Computed values

DFT-r2SCAN gives MgPtMoO$_{6}$ (magnesium platinum molybdenum oxide) (space group P312) an optical dielectric constant calculated with r2SCAN of 6.43. DFT-r2SCAN gives Mg$_{4}$ZnS$_{5}$ (magnesium zinc sulfide) (space group P2$_{1}$) an energy separation to the next conduction band at the CBM of 1.05 eV, a minimum splitting between the top two valence bands near the VBM of 0.00 eV, a hole effective mass in the lightest direction of 0.78 m0, a hole effective mass in the heaviest direction of 2.94 m0, an energy separation between the VBM and the opposite-spin valence band edge of 0.00 eV and a VB1–VB2 splitting at the VBM of 0.06 eV.